Task: estimate the r2SCAN meta-GGA result for single layer Pb2SSe of SnS type (upper: Pb and S, lower: Pb and Se) (off-centring reoriented along the zigzag axis, fixed polar-form cell) (remark: not checked against measurements).
Answer: total-energy difference E − E(polar) 4.04 meV per 4-atom cell

Task: estimate the LAK on r2SCAN geometries result for an O atom (bonded to 3 Ga; 3.05 Å from the defect) at interstitial H (charge +1; as a hydroxyl; nearest metals Ga at 2.3 Å, Ga at 2.3 Å, Ga at 2.5 Å, Ga at 3.3 Å and Ga at 3.3 Å) in amorphous Ga-Zn oxide (Ga:Zn = 5:1) (remark: such values missed their lab check; a learned potential made the glass).
Answer: C_Q (e²qQ/h) of ¹⁷O 4.40 MHz

Task: estimate the PBEsol ΔSCF on r2SCAN+rVV10 geometries result for an O atom (bonded to C, and to Hf of the surface; accepting an H bond from O) of intact adsorbed acetylacetone (enol) on (001) facet of monoclinic-phase HfO2, fluorinated to 7.6 bridging F per nm² (at a coverage of 0.95/nm²) (remark: not checked against measurements; one of several forms of this termination; the surface is metastable, as it has a lower form).
Answer: shift in oxygen 1s binding energy from that of oxygen bonded to carbon in acetylacetone vapor 1.01 eV

Q: What does PBEsol on r2SCAN geometries give for dissolved Zn in MoC (space group P-6m2) (rich limits set by the pure elements or spontaneous vacancies, ignoring other compounds) (remark: the same calculation in r2SCAN missed its lab check; this route is in doubt)?
A: The activation energy for Mo-vacancy-mediated diffusion at equilibrium under Mo-rich conditions, referenced to the most stable site is 8.70 eV and the equilibrium activation energy for diffusion by the Mo vacancy mechanism, relative to its most stable site (C-rich limit) is 8.25 eV.

Task: estimate the rev-vdW-DF2 result for the band of the bend of NH bonded to C and two Mo (mixed with the bend of CH bonded to two C and Mo; the 3rd highest in wavenumber of 3 such; one mode per cell) at the reacting site after the step aniline → NHPh* + H* (aniline dissociates at a bond to H) on pristine Mo(110) (computational cell 1.1 nm² in area) (remark: not checked against measurements; the product may have lower forms).
Answer: IR band intensity per simulation cell (electric field along the surface normal) 0.6 km/mol

Task: estimate the r2SCAN meta-GGA result for H_i near the a-HfO2/a-SiO2 interface (within amorphous HfO2, 0.8 Å off interface 1, attached to 1 O in charge state q = +1, to 2 Hf in charge state q = -1) (remark: one site in one model; a metastable level in HSE06; the H stays a proton, with its electrons on the stack's own atoms; the same calculation in HSE06 missed its lab check).
Answer: trap energy ET − EV for the +1/0 transition, with respect to the a-HfO2 valence band 4.07 eV and trap energy ET − EV for the 0/-1 transition, with respect to the a-HfO2 valence band 1.55 eV

Q: What does PBEsol ΔSCF on r2SCAN+rVV10 geometries give for a Si atom (bonded to 3 C and N; Si-C 1.86 to 1.88 Å, Si-N 1.88 Å) of intact adsorbed SiMe3(NHSiMe3) on bare β-Si3N4(0001) (coverage 0.67 per nm²) (remark: its lab check passed, but had no case like this; the surface is metastable, as it has a lower form; at best metastable, as a reacted form is lower)?
A: The BE(Si 2p3/2) relative to E_vac of the surface prior to adsorption (single-line experimental calibration) is 106.85 eV and the ΔBE(Si 2p3/2) vs. the substrate peak is 0.13 eV.

Q: What does rev-vdW-DF2 give for SiH3N(CH3)2* → SiH2N(CH3)2* + H* on Si-terminated C54-TiSi2(111) (8.8 preadsorbed Si/nm²) (slab area 1.36 × 10⁻¹⁴ cm² per cell) (remark: not checked against measurements)?
A: The reaction energy for separately adsorbed reactants and products is -0.24 eV.

Task: estimate the r2SCAN+rVV10 result for antipolar orthorhombic (Pbca) ZrO2 (clamped to the polar phase's (101) plane at 0% biaxial strain, in its own lowest orientation) (remark: not checked against measurements).
Answer: relative energy with respect to the ferroelectric Pca2_1 film -12.7 meV per formula unit

Task: estimate the HISS result for a tungsten-for-aluminum substitution in α-Al2O3 (space group R-3c, No. 167) (M_tot = 1 μ_B at q = -2, M_tot = 0 μ_B at q = -3) (remark: one charge is never the lowest (negative U); a lower state was found).
Answer: total mass-weighted distortion ΔQ (-2/-3) 4.77 amu^½ Å and largest atomic displacement between the -2 and -3 charge states 0.64 Å

Q: What does ωB97M-V/SMD//B3LYP-D4 give for the Br2-induced oxidation in water of the In–As linkage in an In(OH)2(H2O)–AsH2 cluster representing InAs (3 more waters included explicitly, 1 mol dm⁻³ etchant, oxidation proceeds stepwise) (remark: this method missed its lab check; rough, as its top isn't a saddle; the metal has fewer neighbors than in many solids, so may react far more easily than its film; the metal may hold too few waters; ωB97M-V's barriers on metals are below measured ones)?
A: The continuum solvation component of the Gibbs free energy barrier at 25 °C is 101.4 kJ/mol, the ΔZPE‡ at 25 °C is 7.9 kJ/mol and the thermal enthalpy contribution to ΔG‡ at 25 °C is -4.0 kJ/mol.

Q: What does TASK on r2SCAN geometries give for InAlP2, P-4m2 phase, with 1.56% of P replaced by O (3.4 × 10^20 cm^-3) (periodically doped ordered alloy, neutral impurities, r2SCAN cell parameters from before doping, excluding SOC) (remark: not checked against measurements)?
A: The net magnetic moment per dopant is 1 μ_B, the O local moment is 0.07 μ_B and the mag. moment on the atoms bonded to O is 0.19 μ_B.

Q: What does GGA-PBEsol give for Co diffusing along the (10-13)[1-210] STGB of hcp Ru (remark: the same calculation in r2SCAN missed its lab check)?
A: The energy of substitutional Co above the most favourable Co configuration there is 0.00 eV, the relative energy of the substitutional Co–vacancy pair on Ru sites, referenced to the most stable Co state there is 2.16 eV and the energy penalty for Co as an interstitial or interstitialcy relative to its most stable state there is 2.66 eV.

Q: What does HSE06 ΔSCF on r2SCAN geometries give for O on P's site next to O on P's site in zinc-blende GaP (space group F-43m) (charge -2, atom: O with 3 Ga at 1.94 to 1.99 Å, part of the defect) (remark: such values missed their lab check; one k-point can split like atoms by about 0.3 eV)?
A: The O 1s core-level binding energy shift relative to substitutional O on the P site in charge state +1 is -1.01 eV.

Task: estimate the HSE06 hybrid DFT result for carbon on the silicon site complexed with a titanium-for-silicon substitution in 4H-SiC (4H, q = -1, S = 1/2, Si(k)–Si(k) sites, approx. C1 symmetry).
Answer: total carbon spin population 0.10 electrons, total silicon spin population 0.11 electrons and total titanium spin population 0.78 electrons

Task: estimate the r2SCAN meta-GGA result for the L10 TiAl(101) / 7 atomic planes of N-terminated rock-salt TiN(111) / L10 TiAl(101) junction (listed from the bottom up, matched at 2:4:2 surface cells, strained by up to 4%, close-packed rows parallel, the two leads aligned) (remark: an idealized interface).
Answer: perpendicular distance from the topmost atomic plane of TiN to the first atomic plane of the TiAl above 1.19 Å, shortest N-Al contact at the top TiAl-on-TiN interface 2.00 Å, shortest N-Ti contact at the top TiAl-on-TiN interface 2.05 Å, shortest Ti-Al contact at the top TiAl-on-TiN interface 2.96 Å and shortest Ti-Ti distance (between the TiN and the upper TiAl) 2.95 Å

Task: estimate the r2SCAN+rVV10 result for HfO2 (polar orthorhombic Pca2₁) doped with Y on 12.5% of the cation sublattice and charge-balanced by vacancies on 3.12% of O sites (0% biaxial strain relative to the polar phase's (111) plane, lowest-energy orientation for this phase, one Hf28Y4O62 SQS cell) (remark: not checked against measurements).
Answer: relative energy with respect to the ferroelectric Pca2_1 film 0.0 meV per formula unit

Q: What does rev-vdW-DF2 give for the reaction H2* + Cl* → HCl* + H* on Si-terminated tetragonal MoSi2(112) precovered with 8.1 Cl per nm² (slab area 1.24 × 10⁻¹⁴ cm² per cell) (remark: the layer has a lower arrangement that the search missed; the surface itself rearranges; the layer rearranges into a lower form than its reference; may include a further rebuilding of the surface)?
A: The H–H separation in the transition state of the bond undergoing scission is 1.03 Å, the forming H-Cl bond distance at the TS is 1.61 Å, the ν‡ (magnitude of the imaginary frequency, fixed slab) is 935 cm⁻¹, the net adsorbate charge at the transition state from Bader analysis is -0.67 e and the ZPE correction to Ea,fwd is 0.02 eV.

Task: estimate the RPBE on rescaled r2SCAN geometries result for a free-standing 0.44 nm thick (10-10) film of Pd2Al3 (space group P-3m1) (4 atomic layers, both faces Al-terminated, 300 K, current along [1-210]) (remark: not checked against measurements).
Answer: Sharvin conductance per unit width with EF shifted by -0.2 eV 2.89 G₀/nm, Sharvin conductance per unit width with EF shifted by -0.1 eV 2.25 G₀/nm, Sharvin conductance per unit width with EF shifted by +0.1 eV 4.43 G₀/nm and Sharvin conductance per unit width with EF shifted by +0.2 eV 4.55 G₀/nm

Task: estimate the r2SCAN ΔSCF on r2SCAN+rVV10 geometries result for a C atom (in C8H21N2Si; bonded to N and 3 C; one of 2 alike) of reacted SiH2(NHtBu)2 (split into C8H21N2Si (on Cu and O) and OH (with O from the slab, with no bond to the surface)) on bare Cu2O (111) substrate (at a coverage of 0.81/nm²) (remark: its lab check passed, but had no case like this; another termination may be more stable; the surface is metastable, as it has a lower form; includes a rearrangement of the slab; other products may be lower).
Answer: BE(C 1s) relative to E_vac of the surface prior to adsorption (single-line experimental calibration) 291.60 eV

Task: estimate the DLPNO-CCSD(T)/CBS//B3LYP-D4 plus ωB97M-V/SMD solvation with no outer waters result for the aqueous equilibrium [Hg(C2H7NO)(H2O)3]²⁺ + C2H7NO ⇌ [Hg(C2H7NO)2]²⁺ + 3 H2O (ligand, in any protonation state: ethanolamine) (remark: the same calculation in ωB97M-V/SMD missed its lab check; the method's mean absolute error on like measurements is 9.5 log units).
Answer: base-10 logarithm of the binding constant K at 25 °C 18.1

Q: What does GGA-PBEsol give for layered hexagonal ZnO co-doped with 8.33 cat% Li and 8.33 cat% Sc, held flat (stress-free, Zn40Li4Sc4O48 SQS supercell, one configuration) (remark: not checked against measurements)?
A: The total energy difference with respect to the wurtzite phase is 60.2 meV per formula unit.

Q: What does r2SCAN+rVV10 give for antipolar orthorhombic (Pbca) Hf0.5Zr0.5O2 with La on 12.5% of the cation sites and compensating vacancies on 3.12% of the O sites (clamped to the polar phase's (111) plane at -2% biaxial strain, in its own lowest orientation, one quasi-random Hf14Zr14La4O62 cell)?
A: The effective coordination number (ECN) of La is 6.9, the mean La bond length is 2.410 Å, the effective coordination number (ECN) of Hf is 6.6, the mean Hf bond length is 2.118 Å, the effective coordination number (ECN) of Zr is 6.5 and the mean Zr bond length is 2.129 Å.

Q: What does LDA on r2SCAN+rVV10 geometries give for (0001)-oriented wurtzite Al0.67Sc0.33N between short-circuited titanium-terminated TiN(111) electrodes (8 cation planes thick, ordered alloy with zigzag chains of the rarer cation, rock-salt TiN strained to fit the film, single domain, with Si in place of all the outermost cations at its top interface) (remark: not checked against measurements; the electrode is strained by up to 5.6%; an interface reacted; carriers spilled into the film in r2SCAN+rVV10, so barriers and fields reflect a pinned band edge, not the interface; such voltages were far off in lab checks, mostly with the wrong sign)?
A: The built-in bias from the top-minus-bottom electron barrier difference at zero electric displacement is -0.43 V.

Task: estimate the G0W0@ωB97X-D3(BJ)//ωB97X-D3(BJ) result for gaseous CuCl(C2H4) (name: chloro(ethylene)copper) (remark: not checked against measurements).
Answer: vertical ionization energy from occupied level 1 (counted from the HOMO, degenerate levels as one) 9.6 eV, vertical ionization energy from occupied level 2 (counted from the HOMO, degenerate levels as one) 9.7 eV, vertical ionization energy from occupied level 3 (counted from the HOMO, degenerate levels as one) 9.9 eV, vertical ionization energy from occupied level 4 (counted from the HOMO, degenerate levels as one) 10.8 eV, vertical ionization energy from occupied level 5 (counted from the HOMO, degenerate levels as one) 10.8 eV and vertical ionization energy from occupied level 6 (counted from the HOMO, degenerate levels as one) 11.2 eV

Q: What does r2SCAN-D4//ωB97X-D3(BJ) give for Ru(cymene)(tmm) + CH3 → Ru(cyclo[C(CH(CH2)(CH3))CHCHC(CH3)CHCH])(tmm) + CH4 (gas-phase abstraction) (cymene: p-cymene, tmm: trimethylenemethane) (remark: the same calculation in ωB97M-V missed its lab check on transition metals' reaction enthalpies)?
A: The ΔrH(298 K) is -17.8 kJ/mol.

Task: estimate the r2SCAN+rVV10//rev-vdW-DF2 result for the splitting of surface-bound Al(CH3)2Cl into surface-bound Al(CH3)2 and Cl on the Al/Ir-terminated (110) face of IrAl already carrying 3.9 adsorbed aluminum atoms per square nanometer (slab area 1.02 × 10⁻¹⁴ cm² per cell) (remark: the same calculation in rev-vdW-DF2 missed its lab check on clean surfaces' barriers; it may split as it lands).
Answer: barrier height from the adsorbed reactant to the transition state 0.42 eV

Task: estimate the transition-state theory with Eckart tunneling on PW6B95-D3(BJ)//ωB97X-D3(BJ) result for the gas-phase reaction MoI4 + H2O2 → Mo(OOH)I3 + HI (remark: the same calculation in ωB97M-V missed its lab check on rates).
Answer: log10 of the bimolecular rate constant in cm³/(molecule·s) at 100 °C (high-pressure limit) -18.9, log10 of the bimolecular rate constant in cm³/(molecule·s) at 200 °C (high-pressure limit) -17.9, log10 of the bimolecular rate constant in cm³/(molecule·s) at 300 °C (high-pressure limit) -17.2 and log10 of the bimolecular rate constant in cm³/(molecule·s) at 400 °C (high-pressure limit) -16.6

Task: estimate the PBEsol ΔSCF on HSE06 geometries result for an N atom (bonded to 4 Ga at 1.91 to 1.99 Å; 2.3 Å from the defect's centre; 1.6 Å into the GaN from the interface at the Ga face (0001) of GaN) at interstitial H (charge -1; 2.9 Å into the GaN from the interface at the Ga face (0001) of GaN) in a stack of pseudomorphic Al0.25Ga0.75N/GaN(0001) (remark: atoms' shifts narrowly missed their lab check; one small model of the interface; the alloy is an ordered stand-in).
Answer: N 1s BE shift (reference: mean line position inside defect-free GaN) -0.49 eV, N 1s initial-state shift with respect to the average binding energy in the interior of the GaN without the defect -0.44 eV and total N 1s BE shift minus its initial-state part (ref. mean line inside defect-free GaN) -0.05 eV

Task: estimate the RPBE at r2SCAN's lattice result for P on S's site in zinc-blende ZnS (space group F-43m) (charge 0, D2d but nearly Td symmetry, local vibrational mode: the only one, 2-fold degenerate, in a phonon gap) (remark: its lab check passed, but had no case like this; the cell may be too small; may depend on the cell's size and k-points).
Answer: harm. freq. 264 cm⁻¹

Q: What does HSE06-D3(BJ)//r2SCAN+rVV10 give for the etch step (*Si)(*SiH)SiI2 + HI(g) → (*Si)SiI3 + *SiH2 (HI breaking the Si-Si chain bond; once the site has reacted with 1 HI) on H-terminated Si(110) (one H per surface Si atom) (simulation box with 1.25 nm² in-plane area) (remark: its k-points omit Γ, so the gap may be too wide)?
A: The theoretical energy gap Eg of the thin slab with its surface states prior to the reaction is 2.21 eV, the slab HOMO energy vs. vacuum before the reaction step is -5.83 eV and the vacuum-aligned LUMO level of the starting slab is -3.62 eV.

Q: What does harmonic transition-state theory on rev-vdW-DF2 give for Cl loss from adsorbed AlCl3 to give AlCl2* and Cl* on the Al/Rh termination of RhAl(110) in the presence of preadsorbed Rh (15.8 atoms nm⁻²) (slab area 1.01 × 10⁻¹⁴ cm² per cell) (remark: this method missed its lab check on clean surfaces' barriers; an adsorbed state may be short-lived; may be too fast, as any rise to the separated fragments isn't counted)?
A: The log10 of the forward rate constant in s⁻¹ at 200 °C is 11.6, the log10 of the forward rate constant in s⁻¹ at 300 °C is 11.8 and the log10 of the forward rate constant in s⁻¹ at 400 °C is 11.9.